Calculated properties

In₂GaPAs₂ (I4̄m2) / GGA-PBE (remark: without LO-TO splitting) / highest phonon wavenumber at q = 0 (without LO–TO splitting): 296 cm^-1
GaS, freestanding sheet, lattice fixed to that of GaSe / PBE+D3(BJ) (remark: without LO-TO splitting) / highest phonon wavenumber at q = 0 (without LO–TO splitting): 334 cm^-1
HfRuB (P-62m) / MACE-MPA-0 (machine-learned potential) (remark: without LO-TO splitting) / highest phonon wavenumber at q = 0 (without LO–TO splitting): 444 cm^-1
YCoO3 (R3c) / SevenNet-0 (machine-learned potential) (remark: without LO-TO splitting) / highest phonon wavenumber at q = 0 (without LO–TO splitting): 437 cm^-1
BiMnO₂S (P4mm) / MACE-MPA-0 (machine-learned potential) (remark: doubtful: it relaxed to a cell whose proportions differ from the given one's by over 8%; without LO-TO splitting) / highest phonon wavenumber at q = 0 (without LO–TO splitting): 502 cm^-1
ScCuTi₂O₆ (I4̄2m) / MACE-MPA-0 (machine-learned potential) (remark: without LO-TO splitting) / highest phonon wavenumber at q = 0 (without LO–TO splitting): 835 cm^-1
NiCuAl (F-43m) / PET-OMat-S (machine-learned potential) (remark: without LO-TO splitting) / highest phonon wavenumber at q = 0 (without LO–TO splitting): 294 cm^-1
TiTaW (Imma) / GGA-PBEsol (remark: without LO-TO splitting) / highest phonon wavenumber at q = 0 (without LO–TO splitting): 402 cm^-1
ordered W₀.₅Mo₀.₅N (P3m1), +1.5% [0001] uniaxial strain / MACE-MPA-0 (machine-learned potential) (remark: without LO-TO splitting) / highest phonon wavenumber at q = 0 (without LO–TO splitting): 523 cm^-1
InGaSb2 (P3m1) / GGA-PBE (remark: without LO-TO splitting) / highest phonon wavenumber at q = 0 (without LO–TO splitting): 213 cm^-1
ordered HgS₀.₂₅Se₀.₅Te₀.₂₅ (P3m1) / r²SCAN (remark: without LO-TO splitting) / highest phonon wavenumber at q = 0 (without LO–TO splitting): 247 cm^-1
CrF₂ (P2₁/c) / PBE+D3(BJ) (remark: without LO-TO splitting) / highest phonon wavenumber at q = 0 (without LO–TO splitting): 484 cm^-1